Computed values

Within MACE-MPA-0 (machine-learned potential), SbCrN in P4/nmm is found to have an E_form of 0.48 eV atom⁻¹. Within DFT (PBEsol), Cd3BeSe3Te in P3m1 is found to have an E_form of -0.50 eV atom⁻¹. Ru2PdIrSi2 in P-6m2 was studied in DFT (LDA) (remark: doubtful: it includes the strain energy of another functional's geometry), where its E_form equals -0.29 eV atom⁻¹. Within PBE+U, K₂NaCr₈O₁₇ in Cm is found to have an E_form of -2.03 eV atom⁻¹. Within DFT (PBE), CoPt₂Ni in Cm (remark: doubtful: it includes the strain energy of another functional's geometry) is found to have an E_form of -0.06 eV atom⁻¹. Within MACE-MPA-0 (machine-learned potential), ordered Sn₁.₅Ge₀.₅C in Imm2 is found to have an E_form of 0.61 eV atom⁻¹. HfZrTaN₃ in P-3m1 was studied in MACE-MPA-0 (machine-learned potential), where its E_form equals -1.52 eV atom⁻¹. ordered Cs₀.₅Li₀.₅PbCl₃ in P4/mmm was studied in DFT (PBEsol) (remark: doubtful: it includes the strain energy of another functional's geometry), where its E_form equals -1.31 eV atom⁻¹. Within SevenNet-l3i5+D3(BJ) (machine-learned potential), K₂Li₂GeSe₄ in Fddd is found to have an E_form of -1.00 eV atom⁻¹. Within PBE+D3(BJ), WNbS2Te2 in P-6m2 is found to have an E_form of -0.60 eV atom⁻¹. AgSe₂NbO₇ in Cmcm was studied in DFT (r2SCAN) (remark: doubtful: it includes the strain energy of another functional's geometry), where its E_form equals -1.39 eV atom⁻¹. Within DFT (r2SCAN), SbNbC₂ in P6₃mc is found to have an E_form of 0.58 eV atom⁻¹. Within LAK, ScInYN₃ in C2/m (remark: doubtful: it includes the strain energy of another functional's geometry) is found to have an E_form of -1.23 eV atom⁻¹. ordered Al₀.₅Ga₀.₅N in P3m1 was studied in PET-OMAD-S (machine-learned potential), where its E_form equals -1.05 eV atom⁻¹. KLaCd₂O₄ in P4/mmm was studied in PBE+D3 (remark: doubtful: it includes the strain energy of another functional's geometry), where its E_form equals -1.66 eV atom⁻¹. Within MACE-MPA-0 (machine-learned potential), Pb₂TiRuO₆ in I4/m is found to have an E_form of -1.78 eV atom⁻¹.